First-principles data

Task: estimate the r²SCAN+rVV10 result for a vanadium-for-Ge substitution in ordered GeSe₀.₂₅S₀.₇₅ (P-1) (ordered alloy, Wyckoff position 2i, coordinated by 3 S at an average distance of 2.44 Å).
Answer: nearest-neighbour V–S distance, charge state +1 2.37 Å, displacement of V from the lattice site in charge state +1 0.68 Å, nearest-neighbour V–S distance, charge state 0 2.47 Å and displacement of V from the lattice site in charge state 0 0.74 Å